First-principles data

With rev-vdW-DF2//r2SCAN+rVV10, we obtain for the reaction O-SiH2I* + NH3 → O-SiH2(NH2)* + HI (co-reactant's ligand exchange; following O-H* + SiH2I2 → O-SiH2I* + HI; the grafted Si is bonded to one O of the surface) on hydroxylated α-cristobalite SiO$_{2}$(101) with 4.9 single silanols per nm² (cell cross-section 1.63 nm² parallel to the surface) (remark: not checked against measurements) a pre-reaction adsorption energy, negative when bound of -0.69 eV, an energy of reaction between isolated reactants and isolated products of 0.00 eV, a reaction energy ΔE, separated reactants → adsorbed products (before desorption) of -0.34 eV and a desorption energy of the gaseous product of 0.34 eV.

Calculations on P incorporated on the Si sublattice in sinoite (disilicon dinitride oxide) (charge -2, spin 1/2, about C1 symmetry, nucleus: P with 1 O at 1.63 Å and 1 N at 1.76 Å, part of the defect and with the most spin) with HSE06 hybrid DFT (remark: this charge is never the stable one; the isotropic part lacks core polarization) yield a ³¹P A-tensor principal component of least magnitude of -11.3 MHz, a middle principal phosphorus-31 HFC value by magnitude of -45.5 MHz and a ³¹P A-tensor principal component of greatest magnitude of 873 MHz.